## elementary step cyclo[CCHCHCHCH]* + O* -> cyclo[CCCHCHCH]* + OH* on the Mo(110) surface
harmonic transition-state theory on RPBE//rev-vdW-DF2 results
log10 of the forward rate constant in s⁻¹ at 200 °C, per site at unit coverages: 1.0
log10 of the forward rate constant in s⁻¹ at 300 °C, per site at unit coverages: 3.2
log10 of the forward rate constant in s⁻¹ at 400 °C, per site at unit coverages: 4.6
log10(k_rev/s⁻¹) at 300 °C, per site at unit coverages: 8.4

## amorphous InGaZnO4 surface with 6.9 OH groups per nm², band of the O-H stretch of hydrogen-bonded OH bonded to In and Zn (one mode per cell), A_cell = 1.2 nm²
r2SCAN+rVV10 results
remark: such values missed their lab check in r2SCAN+rVV10; one small patch, and a learned potential made the glass; rough for a hydrogen-bonded group
Morse-estimated fundamental ν01: 3484 cm-1

## non-crystalline Al2O3 confined between the (001) faces of two TiN electrodes, model's 8 Al atoms bonded to four O and one N in the amorphous Al2O3 in a stack
PBEsol on r2SCAN geometries results
remark: atoms' shifts narrowly missed their lab check; one small model of the interface; the stack has a lower, rebuilt form; the shift's zero is unsure by a few tenths of an eV; the frozen core made Al's shifts 12% off in test molecules
average initial-state contribution to the Al 2p binding-energy shift, measured from the mean line 3 to 5.5 Å into the amorphous Al2O3 from the metal: -0.06 eV
lowest Al 2p binding energy shift in the initial-state approximation, relative to the average binding energy in amorphous Al2O3 at 3–5.5 Å from the metal: -0.52 eV
maximum initial-state Al 2p binding energy minus the mean value in the amorphous Al2O3 layer 3–5.5 Å from the metal: 0.35 eV

## Si, vanadium in an interstitial position, charge 0, spin 5/2, about Td symmetry, nucleus: V with 10 Si at 2.49 to 2.73 Å, part of the defect and with the most spin
PBEsol on HSE06 geometries results
remark: the ground state is unsure
Voronoi atomic spin population ρ: 2.213 electrons